Computed values

[MACE-MPA-0+D3(BJ) (machine-learned potential)] InLu2GaO6 (R3, No. 146): Debye temperature from elastic constants = 407.5 K
[PET-OMat-S (machine-learned potential)] HfGeSi4N8 (I-4, No. 82): Debye temperature from elastic constants = 622.1 K